Relaxed structures from a DFT study of the aqueous cleavage of the Hf-O bond of Hf(OH)3-OHf(OH)3 (a cluster model of HfO2) by water; 2 further explicit waters, hydrolysis

They can include metastable forms and fragments. Learned potentials proposed many of the starting structures.

The reactants' complex (12 H, 2 Hf and 10 O atoms, singlet), relaxed in B3LYP-D4 in a continuum of water:
24
pbc="F F F"
O -1.058 1.635 2.795
Hf -0.262 1.749 0.943
O 1.313 0.239 1.651
O 1.125 3.172 1.308
O -1.162 -0.074 0.178
Hf -0.503 -1.882 -0.876
O 0.056 -0.54 -2.334
O 0.742 -2.111 0.742
O -2.438 -2.449 -0.71
O 0.83 1.566 -1.05
O -1.734 2.868 0.142
O 0.138 -3.474 -1.838
H -0.647 1.15 3.523
H 1.174 -0.714 1.33
H 1.842 3.458 0.727
H 0.584 -0.85 -3.084
H 1.433 -2.787 0.722
H -2.723 -3.302 -1.067
H 1.795 1.658 -1.057
H 0.457 -4.247 -2.311
H 0.597 0.765 -1.627
H -1.7 3.822 -0.013
H -2.102 -0.114 0.414
H 2.243 0.462 1.494

The products' complex (12 H, 2 Hf and 10 O atoms, singlet), relaxed in B3LYP-D4 in a continuum of water:
24
pbc="F F F"
O -3.966 -0.568 0.894
Hf -2.328 0.5 0.443
O -0.948 0.798 1.934
O -3.225 2.28 0.607
O -1.627 0.752 -1.437
Hf 2.171 0.001 -0.709
O 1.19 -1.784 -0.395
O 1.047 1.569 -1.208
O 3.998 0.391 0.076
O 2.808 -0.485 -2.556
O -1.306 -1.526 0.272
O 1.547 0.347 1.449
H -4.061 -1.516 0.725
H -1.032 1.601 2.469
H -2.925 3.173 0.393
H 1.269 -2.459 -1.086
H 0.084 1.392 -1.324
H 4.787 0.273 -0.473
H 3.418 -1.198 -2.788
H 1.882 -0.259 2.127
H -0.328 -1.633 0.011
H -1.481 -2.173 0.973
H -1.538 0.011 -2.054
H 0.564 0.513 1.658
